CaAg2Zn2 (space group I4/mmm) by DFT (PBEsol) (remark: without LO-TO splitting) -> highest-frequency Γ mode without LO–TO splitting 217 1/cm
BaPdAg2(11-20) (space group R-3m, #166), 9.3 Å thick layer by DFT-LDA -> N(E) within ~0.2 eV of EF 0.493 states/eV per atom
Ba5Bi2OTe (space group P4/mmm, #123), I_Te, 1 of 4 replaced by PET-OMat-S (machine-learned potential) -> ΔE_sub 0.28 eV
Sn3Si4Ge7 (space group R3, #146), C_Ge (site 2 of 3), 1 of 14 replaced by HSEsol -> calculated largest Eg near the Fermi energy 0.761 eV, calculated gap between the highest occupied and lowest unoccupied levels 0.761 eV
Ni2SiO4 (space group Fd-3m), Ag substituting for Si, 1 in 4 by optPBE-vdW -> total magnetization of the cell 13 μB, maximum local spin moment 1.503 μB
RhPCl2 (space group P3m1, #156) by vdW-DF2 -> calculated bandgap energy 1.46 eV
CaAuZn2Ge (space group I4mm, #107), Va_Au[0], 25-atom cell, chemical potentials of the pure elements by HSE06 hybrid DFT (remark: doubtful: it includes the strain energy of another functional's geometry) -> formation energy 1.60 eV
TiTa3W2N6 (space group P3m1, #156), P_N (site 4 of 6), P doping level: 5.56% by HSE06 hybrid DFT -> total magnetization of the cell 1.908 μB, maximum local spin moment 0.427 μB
Ca3PtGa3Sn2 (space group P-62m), (10-10) surface, 18.7 Å film by r2SCAN+SOC -> electron work function 3.36 eV
MnCr3Ga2 (space group Amm2, #38) by MACE-MPA-0 (machine-learned potential) -> V/N 12.9 A^3/atom
Nb4CrN5(001) (space group I4/m, #87), 8.6 Å thick layer by optPBE-vdW -> N(E) within ~0.2 eV of EF 0.421 states/eV per atom, degree of spin polarisation around EF 12.93 %, maximum local spin moment 3.159 μB
NbRhNi4 (space group F-43m, #216) by BEEF-vdW -> N(E) within ~0.4 eV of EF 1.274 states/eV per atom